KTl2AlF6 (Fm-3m) by r2SCAN+rVV10 -> D_calc 6.17 g/cc, energy above the lowest-energy combination of other phases -7 meV per atom, cohesive energy Ec 4.47 eV per atom
CoPd2Ag (P-6m2) by DFT (r2SCAN) -> D_calc 10.73 g/cc, energy above the lowest-energy combination of other phases 86 meV per atom, cohesive energy Ec 3.91 eV per atom, DOS at EF 0.81 per eV per atom
KNbMo2Si6N12 (P-62m) by DFT (r2SCAN) -> D_calc 4.15 g/cc, energy above the lowest-energy combination of other phases -31 meV per atom, cohesive energy Ec 5.89 eV per atom
Zr3AlC3 (P6_3/mmc) by DFT-PBEsol -> D_calc 5.78 g/cc, energy above the lowest-energy combination of other phases 127 meV per atom, DOS at EF 0.28 per eV per atom